Computed values

Within LAK, S substituting for Br (site 1 of 2) in Ag2SnGeBr6 (R3) (1 in 18) (remark: doubtful: it includes the strain energy of another functional's geometry) is found to have a substitution energy E$_{sub}$ of 1.6 eV. Within PET-OMAD-S (machine-learned potential), a vanadium substitutional on Ru in B2 RuSi (1 out of 16) is found to have a substitution energy E$_{sub}$ of 1.1 eV. Within HSE06, an In substitutional on Mg in MgY$_2$Rh (P4/mmm) (1 out of 8) is found to have a substitution energy E$_{sub}$ of -1.1 eV. A Mg substitutional on Zn in Zr$_3$Zn$_4$Se (I4/mcm) (1 out of 16) was studied in PET-OMat-S (machine-learned potential), where its substitution energy E$_{sub}$ equals 0.7 eV. Within TM, an In substitutional on Ta in Sr$_2$ZrTaO$_6$ (P$\bar{1}$) (1 out of 4) (remark: doubtful: it includes the strain energy of another functional's geometry) is found to have a substitution energy E$_{sub}$ of 1.5 eV. Within PET-MAD-S 1.6 (machine-learned potential), a Li substitutional on Cu in Ir$_7$Cu (Fm$\bar{3}$m) (1 out of 4) is found to have a substitution energy E$_{sub}$ of -1.1 eV. A Sn substitutional on As (site 1 of 3) in In$_6$NP$_2$As$_3$ (P1) (1 out of 12) was studied in r²SCAN+D3(BJ) (remark: doubtful), where its substitution energy E$_{sub}$ equals 2.0 eV. A Cl substitutional on C (site 2 of 3) in Nb$_8$C$_3$N$_5$ (Amm2) (1 out of 6) was studied in BEEF-vdW (remark: doubtful: it includes the strain energy of another functional's geometry), where its substitution energy E$_{sub}$ equals 1.1 eV. An Ag substitutional on Cu in PtNiCuAl$_3$ (P3m1) (1 out of 6) was studied in r²SCAN+SOC, where its substitution energy E$_{sub}$ equals 0.8 eV. A Pb substitutional on Pt in pyrite PtN$_2$ (1 out of 16) was studied in r²SCAN+rVV10+SOC, where its substitution energy E$_{sub}$ equals 3.1 eV. A Ga substitutional on Al in Y$_2$Cu$_3$Zn$_4$Al (P$\bar{4}$m2) (1 out of 4) was studied in PET-OMAD-S (machine-learned potential), where its substitution energy E$_{sub}$ equals -0.1 eV. A Cl substitutional on Se (site 1 of 3) in PdGeSe$_3$ (C2/m) (1 out of 18) was studied in rVV10, where its substitution energy E$_{sub}$ equals -0.1 eV. A S substitutional on As (site 5 of 6) in In$_7$As$_6$Sb (P1) (1 out of 12) was studied in PET-OMat-S (machine-learned potential), where its substitution energy E$_{sub}$ equals -0.4 eV. Bi substituting for Mg in geikielite (MgTiO3) (R-3) (1 in 8) was studied in r²SCAN+D3(BJ) (remark: doubtful: it includes the strain energy of another functional's geometry), where its substitution energy E$_{sub}$ equals 6.4 eV. A Ru substitutional on Bi (next to 3 S) in sulphotsumoite (Bi$_3$Te$_2$S) (1 out of 18) was studied in r²SCAN+D3(BJ) (remark: doubtful), where its substitution energy E$_{sub}$ equals 0.8 eV. Within optB88-vdW, a Ga substitutional on Ti in ZrTi$_2$N$_4$ (Cmcm) (1 out of 12) (remark: doubtful: it includes the strain energy of another functional's geometry) is found to have a substitution energy E$_{sub}$ of 5.0 eV. A S substitutional on O (site 2 of 8) in Ga$_3$AlSiO$_8$ (Cm) (1 out of 16) was studied in HSE06 (remark: doubtful: it includes the strain energy of another functional's geometry), where its substitution energy E$_{sub}$ equals 4.6 eV. Within r2SCAN, an Al substitutional on Fe in MnFePt$_4$Ga$_2$ (P4/mmm) (1 out of 4) is found to have a substitution energy E$_{sub}$ of -1.6 eV. Within r²SCAN+rVV10, an As substitutional on Te in ordered PtSe$_{1.5}$Te$_{0.5}$ (P2/m) (1 out of 4) is found to have a substitution energy E$_{sub}$ of 0.1 eV. A Si substitutional on Ga (site 2 of 3) in Sr$_2$Pt$_3$AuGa$_4$ (C222) (1 out of 12) was studied in r²SCAN+SOC (remark: doubtful: it includes the strain energy of another functional's geometry), where its substitution energy E$_{sub}$ equals -0.1 eV. Within optB88-vdW, Ge substituting for As in Bi4As2Se3 (P-3m1) (1 in 8) (remark: doubtful: it includes the strain energy of another functional's geometry) is found to have a substitution energy E$_{sub}$ of 1.0 eV. Within LDA, Ga substituting for In (4-fold site) in CaMnIn4S8 (R3m) (1 in 8) (remark: not the ground state; doubtful: it includes the strain energy of another functional's geometry) is found to have a substitution energy E$_{sub}$ of 0.2 eV. An Au substitutional on Ir (10-fold site) in ZrIrSn (P$\bar{6}$2c) (1 out of 12) was studied in vdW-DF-cx (remark: doubtful: it includes the strain energy of another functional's geometry), where its substitution energy E$_{sub}$ equals 0.5 eV. Within HSE06, a Hf substitutional on Ti (site 1 of 5) in TiAl (P3m1) (1 out of 20) is found to have a substitution energy E$_{sub}$ of 0.2 eV. A Mn substitutional on Ti (next to 8 Ga and 4 Ti) in Ti$_3$Ga$_5$ (Pmmm) (1 out of 12) was studied in r²SCAN+rVV10 (remark: doubtful: it includes the strain energy of another functional's geometry), where its substitution energy E$_{sub}$ equals 0.8 eV. A Cl substitutional on Se (site 3 of 3) in SbSe (P$\bar{3}$m1) (1 out of 24) was studied in rVV10, where its substitution energy E$_{sub}$ equals -0.4 eV. Within MACE-MPA-0 (machine-learned potential), Ga substituting for Zn in BeZnTe2 (I-42d) (1 in 8) is found to have a substitution energy E$_{sub}$ of 0.5 eV. Within PBEsol, a Br substitutional on C (site 5 of 5) in SiC (P3m1) (1 out of 20) is found to have a substitution energy E$_{sub}$ of 5.1 eV. Within HSE06, a Ge substitutional on Al in B8 AlP (1 out of 36) is found to have a substitution energy E$_{sub}$ of 1.6 eV. Within PET-MAD-S 1.6 (machine-learned potential), a Si substitutional on P in ordered InP$_{0.4}$As$_{0.6}$ (C2) (1 out of 6) is found to have a substitution energy E$_{sub}$ of 1.6 eV. A Ge substitutional on As in ordered InP$_{0.75}$As$_{0.25}$ (Pmm2) (1 out of 4) was studied in r2SCAN, where its substitution energy E$_{sub}$ equals 1.6 eV. Within r2SCAN, a Sb substitutional on vanadium in rhombohedral V$_2$O$_3$ (1 out of 16) (remark: doubtful) is found to have a substitution energy E$_{sub}$ of 5.0 eV.